Computed values

Compound & Case & Functional & Remark & Longitudinal acoustic velocity along c (open circuit) [km s⁻¹] \\
\hline
wurtzite-type ZnO with sodium substituted on 25% and boron on 25% of the cation sites & fully relaxed Zn$_{24}$Na$_{12}$B$_{12}$O$_{48}$ supercell, one special quasi-random structure & r2SCAN+rVV10 & not checked against measurements & 5.34 \\
wurtzite-structure ZnO with 8.33% of its cation sites occupied by Cd & (0001) epitaxial film, -2% biaxial strain, alloy modeled by one Zn$_{44}$Cd$_{4}$O$_{48}$ SQS & DFT (LDA) & not checked against measurements & 6.75 \\
B4 ZnO with 8.33% S occupancy of the anion site & fully relaxed Zn$_{48}$O$_{44}$S$_{4}$ supercell & DFT-HSE06 & not checked against measurements & 6.41 \\